First-principles data

Within PBEsol, CdSb2 (#164) is found to have a second-order elastic constant C33 of 66.53 GPa, a second-order elastic constant C44 of 28.61 GPa, a Poisson's ratio (Voigt–Reuss–Hill average) of 0.324, an isotropic aggregate V_P of 3.278 km s⁻¹, a polycrystalline transverse sound velocity of 1.674 km s⁻¹ and a Debye temperature from elastic constants of 185.9 K.

Ta3Cr (#123) was studied in r2SCAN, where its second-order elastic constant C33 equals 263.0 GPa, its second-order elastic constant C44 equals 22.54 GPa, its Poisson's ratio (Voigt–Reuss–Hill average) equals 0.428, its isotropic aggregate V_P equals 4.095 km s⁻¹, its polycrystalline transverse sound velocity equals 1.456 km s⁻¹ and its Debye temperature from elastic constants equals 193.8 K.

Ca2RhAgN (#123) was studied in HSE06, where its second-order elastic constant C33 equals 327.1 GPa, its second-order elastic constant C44 equals 31.79 GPa, its Poisson's ratio (Voigt–Reuss–Hill average) equals 0.268, its isotropic aggregate V_P equals 5.090 km s⁻¹, its polycrystalline transverse sound velocity equals 2.867 km s⁻¹ and its Debye temperature from elastic constants equals 353.4 K.

Within PBEsol, Co2ZnSn4 (#166) is found to have a second-order elastic constant C33 of 180.1 GPa, a second-order elastic constant C44 of 49.32 GPa, a Poisson's ratio (Voigt–Reuss–Hill average) of 0.290, an isotropic aggregate V_P of 4.410 km s⁻¹, a polycrystalline transverse sound velocity of 2.398 km s⁻¹ and a Debye temperature from elastic constants of 300.0 K.

Within PBEsol, MgRh5Zn4 (P4/mmm) is found to have a second-order elastic constant C33 of 238.6 GPa, a second-order elastic constant C44 of 109.6 GPa, a Poisson's ratio (Voigt–Reuss–Hill average) of 0.309, an isotropic aggregate V_P of 5.355 km s⁻¹, a polycrystalline transverse sound velocity of 2.813 km s⁻¹ and a Debye temperature from elastic constants of 394.0 K.

Within PBEsol, Rh3BSn (#140) is found to have a second-order elastic constant C33 of 347.2 GPa, a second-order elastic constant C44 of 50.33 GPa, a Poisson's ratio (Voigt–Reuss–Hill average) of 0.364, an isotropic aggregate V_P of 5.441 km s⁻¹, a polycrystalline transverse sound velocity of 2.514 km s⁻¹ and a Debye temperature from elastic constants of 352.2 K.

Within PBEsol, Nb4AuAlC2 (P-6m2) is found to have a second-order elastic constant C33 of 317.6 GPa, a second-order elastic constant C44 of 113.8 GPa, a Poisson's ratio (Voigt–Reuss–Hill average) of 0.274, an isotropic aggregate V_P of 6.213 km s⁻¹, a polycrystalline transverse sound velocity of 3.465 km s⁻¹ and a Debye temperature from elastic constants of 471.0 K.

Within PBEsol, CaPdSeO6 (P312) is found to have a second-order elastic constant C33 of 129.3 GPa, a second-order elastic constant C44 of 46.74 GPa, a Poisson's ratio (Voigt–Reuss–Hill average) of 0.290, an isotropic aggregate V_P of 6.255 km s⁻¹, a polycrystalline transverse sound velocity of 3.399 km s⁻¹ and a Debye temperature from elastic constants of 492.8 K.